Simulation summary

| compound | symmetry | functional | G-modulus [GPa] | E-modulus [GPa] | Poisson's ratio ν | theoretical density [g/cm³] | bulk modulus (K) [GPa] | universal anisotropy index A^U |
|---|---|---|---|---|---|---|---|---|
| RhPd4Zn5 | P4/mmm | r2SCAN | 37.9 | 106 | 0.39 | 10.3 | 168 | 22 |
| monoclinic C11H7Cl2NS | #4 | r2SCAN+rVV10 | 5.3 | 13.8 | 0.31 | 1.67 | 11.7 | 1.9 |